Calculated properties

DFT (PBEsol) run on Cu [Fm-3m], adsorbed atomic Cl on the (111) surface, unreconstructed, with the A step (close-packed, with a square microfacet), on the vicinal (557) surface with terraces 12.4 Å wide, one Cl per 7.6 Å of step, with Cl at the step, in an fcc hollow, bonded to 1 Cu of the step's edge and 2 Cu of the terrace finished: vertical position with respect to the bulk-terminated step edge (positive upward) = 1.77 Å, lateral position relative to the bulk-terminated step edge (lower-terrace side positive) = -1.33 Å, minimum Cl-Cu distance = 2.29 Å